Formula & Space group & Method & Bulk modulus [GPa] \\
\hline
Ti$_2$Ta$_2$C$_3$ & C2/m, monoclinic & r²SCAN & 235 \\
Co$_3$Al$_4$ & R$\bar{3}$m, rhombohedral & r²SCAN & 135 \\
schmitterite (uranyl tellurite) & - & r2SCAN+rVV10 & 45 \\
Sc3Co2 & C2/m & r²SCAN & 72 \\